First-principles data

Compound	Symmetry	Method	Remark	ΔHf [eV/atom]	measured
orthorhombic Cu4ZnHgGe2Se6Te2	Amm2, #38	GGA-PBEsol	-	-0.22	-
monoclinic V2TaNb2C5	C2/m, #12	HSE06	doubtful: it includes the strain energy of another functional's geometry	-0.61	-
Li3Zn5Ag6	Amm2	vdW-DF3-opt1	doubtful: it includes the strain energy of another functional's geometry	-0.15	-
trigonal NiCu3Al6	P3m1, #156	r²SCAN	-	-0.33	-
TaSn3S6Se2	Pm	r2SCAN+D3(BJ)	-	-0.68	-
tetragonal SrNiSi3	I4mm, #107	HSE06	doubtful: it includes the strain energy of another functional's geometry	-0.43	-
hexagonal Mg3RuRh2Sn3	P-62m, #189	GGA-PBEsol	-	-0.38	-
monoclinic ZrTa2WC4	C2/m, #12	GGA-PBEsol	-	-0.56	-
RbSnCl3	P21/m	rSCAN	doubtful: it includes the strain energy of another functional's geometry	-1.59	-
hexagonal ScNb2B6	P6/mmm, #191	GGA-PBEsol	-	-0.92	-
SrMgPt2Si2	P-3m1	r²SCAN	-	-0.90	-
monoclinic Zr4Ir4SiGe3	Pm, #6	r2SCAN+rVV10	-	-1.04	-
tetragonal Ni3CuAl2	P4/mmm, #123	vdW-DF-cx	doubtful: it includes the strain energy of another functional's geometry	-0.46	-
hexagonal magnesium nitride	P63/mmc, #194	GGA-PBEsol	-	-0.75	Mg3N2 (Ia-3): formation enthalpy = -460.66 kJ/mol (298 K)
PdNiIn2	Fm-3m	GGA-PBEsol	-	-0.30	-
rhombohedral Fe6MnCo2	R-3, #148	MS0	doubtful: it includes the strain energy of another functional's geometry	-0.06	-